cubic mercury telluride (#216); AM05; calculated band gap 0.00 eV; vs experiment: band gap = 0.0 eV (zincblende, 298 K, zero-gap, direct)
monoclinic ZrTi7N8 (#12), biaxially strained by +0.5% in the (001) plane; AM05; density of states within about 0.4 eV of the Fermi level 0.401 states/eV per atom
cubic hafnium nitride (#216), at 5 gigapascals; DFT-r2SCAN (remark: doubtful); mean Fermi velocity 8.042 10⁵ m/s
rhombohedral Mg6S4TeSe (#146); MACE-MPA-0 (machine-learned potential); energy of formation -1.29 eV/atom
rhombohedral GeTiO3 (#148), biaxially strained by -1% in the (0001) plane; vdW-DF2; calculated band gap 1.83 eV
tungsten ditelluride, isolated sheet; PET-OMat-S (machine-learned potential); lowest optical phonon at the zone centre (negative if imaginary) 119.8 cm⁻¹
GeSi3 (Fmm2); vdW-DF-cx; volume 21.9 Å³/atom
cubic BTO (#221); WC (remark: doubtful: it includes the strain energy of another functional's geometry); energy of formation -3.22 eV/atom; vs experiment: BaTiO3 (P4mm): formation enthalpy = -1647 kJ/mol (298 K)